Computed values

HSE06 run on monoclinic hafnia, Li interstitial (Li_i), charge 0, spin 1/2, about C1 symmetry, nucleus: Hf with 7 O at 2.07 to 2.25 Å, 3.22 Å from the atom with the most spin (remark: this charge is never the stable one) finished: spin-up minus spin-down electron count in the atom's Voronoi cell = 0.155 electrons, integrated s spin density inside the atomic PAW sphere = 0.001 electrons, p-orbital spin population in the atom's PAW sphere = 0.003 electrons, atomic d spin population ρd (PAW sphere) = 0.128 electrons
RPBE//rev-vdW-DF2 run on AlCl2I adsorbed on the Al/Ni-terminated NiAl(110) surface (remark: the same calculation in rev-vdW-DF2 missed its lab check on binding energies; a pose with a barely broken bond is lower; some starts fell apart, so it may be short-lived) finished: G_ads (harmonic), 10 Pa, 200 °C = 0.52 eV, G_ads (harmonic), 10 Pa, 300 °C = 0.78 eV, G_ads (harmonic), 10 Pa, 400 °C = 1.03 eV
HSE06 (relaxed in HSE06) + transition-state theory with r2SCAN prefactors run on H_i in a-In-Sn-Zn-O (In:Sn:Zn = 3:1:2), 145-atom model no. 4 (remark: a learned potential made the glass; the activation energy is too high, to judge by measurements) finished: log10 D (cm²/s) at 100 °C, q = +1 = -16.6, log10 D (cm²/s) at 200 °C, q = +1 = -13.5, log10 D (cm²/s) at 300 °C, q = +1 = -11.5, log10 D (cm²/s) at 400 °C, q = +1 = -10.1
scalar-relativistic r2SCAN run on an isolated pair of neutral Co and As atoms, lowest electronic state found finished: highest occupied one-electron energy level at an internuclear separation of 2 Å = -5.07 eV
RPBE on r2SCAN geometries run on slab of Si(100)-(2×1) with each dimer atom capped by one H and HCl subsequently added at an areal density of 5.1 nm⁻², recoil ejection of SiCl3 from the surface, SiCl3 with 1 Si-Si bond to the surface given a translational kick straight out along the normal, its Si starting 1.07 Å under the highest atom, in a 1.18 nm² cell at 0 K (remark: the same calculation in r2SCAN missed its lab check on differences between elements' cohesive energies) finished: rigid separation energy of neutral SiCl3 from the surface (no atoms relaxed) = 2.35 eV
PBE0-D3(BJ) on r2SCAN+rVV10 geometries run on hydrogenated amorphous silicon carbide (SiC:H) with 42% H (modelled as Si40C44H60), one Ar atom, at one cell's bottleneck, centred 0.98 Å from the nearest atom of the undisturbed glass, closest contact Ar to H 2.23 Å (remark: not checked against measurements; the glass is a bond-switching model; the top is approximate, as no saddle converged) finished: activation energy for permeation, from the gas phase to the top of the easiest path through the glass = 2.44 eV, activation energy for diffusion, from the most stable site to the top of the easiest path through the glass = 2.40 eV
r2SCAN-D4//PBE0-D3(BJ) run on gas-phase reaction Lu(OMe)3 → Lu(OMe)2 + OMe (remark: not checked against measurements) finished: reaction enthalpy for bond cleavage at 298 K = 420.9 kJ mol⁻¹
r2SCAN+rVV10//rev-vdW-DF2 run on SiIN(C(CH3)(NCH3))(CH3)/Si-terminated NiSi2(111) (remark: the same calculation in rev-vdW-DF2 missed its lab check) finished: ΔE_form against gas-phase CH4, NH3, SiH4, HI and H2 = 2.36 eV